First-principles data

We ran HLE17 on the (010) surface of ZnMoO4 in P21/c (10.2 Å film) and found that its ionization potential (IP) is 9.4 eV.
When an atomically thin sheet of Bi₂Sb₄Se₃Te₆ in No. 8 (1-layer-thick film) is calculated with PBEsol+D3(BJ), the ionization potential (IP) is 5.0 eV.
We ran HISS on the (010) surface plane of MgCN₂ (magnesium carbodiimide) in No. 62 (thickness t = 4.9 Å) and found that its ionization potential (IP) is 6.3 eV.
We ran HSE06 on the (001) surface plane of AgCsSe₄ in No. 19 (thickness t = 13.9 Å) and found that its ionization potential (IP) is 4.5 eV.